Task: estimate the transition-state theory on HSE06-D3(BJ)//r2SCAN+rVV10 with a ωB97M-V cluster correction result for the reaction O-InMe2* + H2O2 → O-InMe(OMe)* + H2O (oxidant's insertion; following O-H* + InMe3 → O-InMe2* + CH4; the grafted In is bonded to one O and one OH of the surface) on α-cristobalite SiO2(101) with 4.9 single silanols per nm² (1.63 nm² cell) (remark: not checked against measurements; a higher saddle may lie on the way; other bonds change too).
Answer: common logarithm of the rate coefficient in s⁻¹ for reaction from the adsorbed state at T = 300 °C 0.1 and common logarithm of the rate coefficient in s⁻¹ for reaction from the adsorbed state at T = 400 °C 2.1